DFT results

compound & symmetry & system & method & remark & result \\
\hline
amorphous oxide of In and Ga in the atomic ratio 2:1 & - & O atom (neighbours Ga at 1.92 Å (which has 6 O), Ga at 1.97 Å (5 O), In at 2.06 Å (5 O); 2.52 Å from the defect) at an O vacancy (charge 0; the missing O was bonded to 2 In and 1 Ga; nearest metals Ga at 1.5 Å, In at 1.9 Å, In at 2.4 Å, In at 3.2 Å and Ga at 3.3 Å) & HSE06 ΔSCF on r2SCAN geometries & not checked against measurements; a learned potential made the glass & core-level O 1s binding-energy shift (relative to its element's mean in the defect-free film) -0.38 eV \\
solution-phase Si-Si bond oxidation of SiF$_{3}$-SiH$_{2}$SiH$_{3}$ (Si cluster model, oxidizer: H$_{2}$O$_{2}$, solvent: water) & - & 3 further explicit waters, etchant at 1 mol/L, multistep oxidation & LC-ωPBE-D3(BJ)/SMD//B3LYP-D4 & this method missed its lab check; the change with temperature is unreliable & log10 of the Eyring rate per bond in s⁻¹ (80 °C, 1 mol/L of etchant) 0.0 \\
MgO & Fm-3m & Re on Mg's site, net spin 2 μB at charge +1 and 1 μB at charge 0 & r2SCAN meta-GGA & this method missed its lab check & transition level above valence band (+1/0) 3.88 eV; transition level below conduction band (+1/0) 1.82 eV \\
amorphous oxide of Ga and Zn in the atomic ratio 5:1 & - & O atom (bonded to 2 Ga and 2 Zn at 1.90 to 2.11 Å), defect-free, quenched sample 8 & r2SCAN with semicore states & such values missed their lab check; a learned potential made the glass & quadrupole coupling C_Q of ¹⁷O 2.54 MHz \\
CH$_{3}$CH$_{2}$I* → C$_{2}$H$_{5}$* + I* on Rh(111) already carrying 3.0 × 10¹⁴ CH$_{2}$CHCH$_{2}$/cm² & - & 1.01 nm² cell & RPBE//rev-vdW-DF2 & - & reverse activation barrier from the separately adsorbed products 1.66 eV; energy of the transition state less that on the clean surface, both relative to the gas 0.93 eV \\
Si(111) bearing one H on each top Si atom, 5.2 per nm² of these then exchanged for F & - & one impact of a neutral 25 eV Ar atom, incident along the normal, on a line that passes 1.28 Å from F 1.6 Å above the top and 1.25 Å from Si 0.1 Å below the top, slab at 0 K & r2SCAN molecular dynamics & one trajectory, not a mean & kinetic energy of the atoms that stay (at the run's end, after 532 fs) 3.12 eV; gain in potential energy (at the run's end, after 532 fs) 12.67 eV; energy carried off by the damping that stands for the surrounding solid (at the run's end, after 532 fs) 9.32 eV \\
amorphous 2:3:1 indium-gallium-zinc oxide & - & In atom (bonded to 6 O; 2.66 Å from the defect) at interstitial H (charge +1; as a hydroxyl; nearest metals Ga at 2.6 Å, In at 2.7 Å, In at 2.7 Å, Zn at 3.2 Å and Ga at 3.2 Å) & r2SCAN meta-GGA & not checked against measurements; a learned potential made the glass; includes a lasting rearrangement of the glass; without the cell's charged background, about 0.2 eV higher per unit of positive charge; with the core hole its sign may differ & initial-state In 1s binding-energy shift (relative to its element's mean in the defect-free film) 0.09 eV; initial-state In 1s binding-energy shift (relative to the same atom without the defect) 0.08 eV \\
Si3N4 on the polar faces of GaN & - & N atom (bonded to 3 Ga at 1.81 to 1.89 Å; 2.7 Å from the defect's centre; 1.2 Å into the GaN from the interface at the N face (000-1) of GaN) at an N vacancy (charge +3; 3.3 Å into the GaN from the interface at the N face (000-1) of GaN) in a stack & HSE06 ΔSCF & atoms' shifts narrowly missed their lab check; one small model of the interface & core-level N 1s binding-energy shift (relative to the mean line inside the GaN without the defect) 0.75 eV \\
the reaction SiCl2I2* → SiClI2* + Cl* on Ni/Si-terminated NiSi(010) (axes b < a < c) & - & - & harmonic transition-state theory on r2SCAN+rVV10//rev-vdW-DF2 & the same calculation in rev-vdW-DF2 missed its lab check on barriers; the path may rise further; only an estimate, as no saddle converged & log10 of the forward rate constant in s⁻¹ (200 °C) 10.0; log10 of the forward rate constant in s⁻¹ (300 °C) 10.4; log10 of the forward rate constant in s⁻¹ (400 °C) 10.6; log10 of the backward rate constant in s⁻¹ (300 °C, per site at unit coverages) -3.2; log10 of the reaction probability per collision from the gas (300 °C) 0.0 \\
amorphous oxide of Ga and Zn in the atomic ratio 2:1 & - & Ga atom (bonded to 5 O; 3.29 Å from the defect) at interstitial H (charge -1; as a hydroxyl; nearest metals Ga at 2.5 Å, Ga at 2.7 Å, Ga at 3.1 Å, Ga at 3.3 Å and Ga at 3.3 Å) & LAK on r2SCAN geometries & such values missed their lab check; a learned potential made the glass; metals trap two of the electrons; includes a lasting rearrangement of the glass & quadrupole coupling C_Q of ⁷¹Ga -12.0 MHz \\
step Si$_{3}$H$_{8}$* + F* -> SiH$_{3}$SiH$_{2}$SiH$_{2}$* + HF* on Si-terminated tetragonal MoSi$_{2}$(112) at 14.5 F per nm² precoverage & - & 1.24 nm² cell & RPBE//rev-vdW-DF2 & not checked against measurements; the surface itself rearranges; the layer rearranges into a lower form than its reference; an adsorbed state may be short-lived; the layer rearranges into a higher form than its reference, and a lower one may exist; the layer has a lower arrangement that the search missed; may include a further rebuilding of the surface & reaction energy (each species adsorbed separately) 1.46 eV \\
model 2 of the GeO$_{2}$/Ge(001) interface & - & Ge dangling bond (backed by three Ge) (charge -1; 0.3 Å into the amorphous GeO2 from the interface; nearest its centre are Ge at 0.0 Å, Ge at 2.5 Å and Ge at 2.6 Å) in a stack & PBEsol on HSE06 geometries & atoms' shifts narrowly missed their lab check; one small model of the interface & initial-state Ge 2p binding-energy shift caused by the defect (one atom 0.0 Å from the defect's centre) -0.83 eV; initial-state Ge 2p binding-energy shift caused by the defect (one atom 2.5 Å from the defect's centre) -0.45 eV; initial-state Ge 2p binding-energy shift caused by the defect (one atom 2.6 Å from the defect's centre, the lower in value of 2 sorts there) -0.60 eV; initial-state Ge 2p binding-energy shift caused by the defect (one atom 2.6 Å from the defect's centre, the higher in value of 2 sorts there) -0.46 eV; initial-state O 1s binding-energy shift caused by the defect (one atom 3.0 Å from the defect's centre) -0.10 eV; initial-state O 1s binding-energy shift caused by the defect (one atom 3.5 Å from the defect's centre) -0.21 eV \\
a 4-atom Nb cluster on bare α-Al2O3(0001) & - & lowest form found, unreacted with the surface & GGA-PBEsol & the same calculation in r2SCAN+rVV10 missed its lab check; the flat form isn't level & binding energy per atom against isolated adatoms (positive if bound) 1.96 eV; energy to detach one atom as an isolated adatom 2.63 eV; energy per atom relative to the bulk metal 2.25 eV; energy to split into adsorbed clusters of 2 and 2 atoms 3.87 eV \\
amorphous InGaZnO$_{4}$ quenched at 270 K/ps & - & O atom (bonded to 3 In and 1 Ga; to 2 In and 1 Ga without the defect; 3.56 Å from the defect) at an O vacancy holding one H (charge -1; as H on metal; the missing O was bonded to 1 In, 1 Ga and 2 Zn; nearest metals Ga at 1.7 Å, Zn at 1.9 Å, In at 2.1 Å, Zn at 2.2 Å and Zn at 3.4 Å) & LAK on r2SCAN geometries & such values missed their lab check; a learned potential made the glass; metals trap two of the electrons, and in HSE06 such forms are almost never as stable as charge +1 & quadrupole coupling C_Q of ¹⁷O 3.08 MHz \\
O-terminated TiN(111) (a full O layer at the next N sites) with H on 1/3 of the O atoms & - & band of the O-H stretch of OH bonded to three Ti (one mode per cell) at the reacting site before the step O-H* + SiMe3(NMe2) → O-SiMe3* + HNMe2, 0.9 nm² cell & GGA-PBEsol & not checked against measurements; an idealized termination & infrared intensity (per cell, field normal to the surface) 42 km/mol \\
gas-phase dissociation SeMe(NEt2) → Se(NEt2) + CH3 & - & - & PBE0-D3(BJ)//ωB97X-D3(BJ) & not checked against measurements & bond dissociation energy at 0 K 2.14 eV \\
beta-Ga2O3 & C2/m & S on O's site next to a vacancy of O, on the O site with 3 Ga neighbours at a mean 1.91 Å and the O site with 3 Ga neighbours at a mean 1.91 Å, net spin 1 μB at charge +1 and 0 μB at charge 0, in a metastable form at charge 0 & r2SCAN + one-dimensional multiphonon theory with HSE06 coupling & one charge is never the lowest (negative U); the host also self-traps holes; from an extrapolated curve; such values missed their lab check badly, and real capture can be far faster & direct multiphonon capture cross-section at 300 K (hole capture at charge 0) 4.4e-16 cm² \\
m-HfO$_{2}$($\bar{1}$11) + 3.1 HCl nm⁻² (added to the bare surface) & - & recoil ejection of HfCl from the surface, kick along the outward normal to the group HfCl as a whole, which has 5 Hf-O bonds to the surface and whose Hf lies 2.47 Å below the highest atom, 1.31 nm² cell at 0 K, one trajectory after a recoil of 25.35 eV & r2SCAN molecular dynamics & - & gain in potential energy (at 11.8 fs) 1.57 eV; gain in potential energy (at 22.3 fs) 3.44 eV; gain in potential energy (at 34.3 fs) 5.59 eV; gain in potential energy (at 47.8 fs) 8.52 eV; gain in potential energy (at 62.8 fs) 9.94 eV; gain in potential energy (at 80.8 fs) 12.39 eV \\
aqueous reaction of OH⁻ and N(CH$_{3}$)$_{4}$⁺ with Si(NHSiH$_{3}$)$_{2}$(NH$_{2}$)-NHSiH$_{3}$ (a model cluster for Si3N4) that breaks the Si–N bond & - & 3 further explicit waters, etchant at 1 mol/L, its parts already together, associative path & ωB97M-V/SMD//B3LYP-D4 & this method missed its lab check & electronic energy of the product complex relative to the separated reactants -103.3 kJ/mol \\
one excess Co atom in organosilicate low-k dielectric (SiCOH) with 1/4 of bridges as CH$_{2}$ & - & Fermi level at mid-gap & HSE06 on r2SCAN geometries & not checked against measurements; the glass is a bond-switching model & most stable charge state 1 e \\
gaseous Co(CO)(NO)(PMe3)⁻ & - & doublet, anion of: carbonyl(nitrosyl)(trimethylphosphine)cobalt & ωB97X-D3(BJ) & - & zero-point energy 3.518 eV \\
amorphous oxide of In and Zn in the atomic ratio 1:1 & - & In atom (bonded to 5 O at 2.06 to 2.31 Å), defect-free, quenched sample 5 & LAK on r2SCAN geometries & such values missed their lab check, which had only other elements; a learned potential made the glass; the sign means little, as η is near 1 & quadrupole coupling C_Q of ¹¹⁵In 141 MHz \\
one boron atom introduced into the amorphous Ti$_{35}$Si$_{22}$N$_{43}$ structure & - & mean over cells, without zero-point energy & PBEsol on rescaled r2SCAN geometries & not checked against measurements; a most stable site has a host atom moved to another place, and a lower one may have been missed; an unconverged hop may be higher; for H in metallic glasses such barriers are mostly above the measured ones; a learned potential made the glass & activation energy of diffusion 2.02 eV \\
W₁ on 1.5% biaxially strained (tensile) monolayer WS$_{2}$ & - & - & HSE06//r2SCAN+rVV10 & the same calculation in r2SCAN+rVV10 missed its lab check on barriers; the adatom is metastable, as it's lower once it enters or rearranges the surface & hopping diffusion barrier in the easiest direction 0.291 eV \\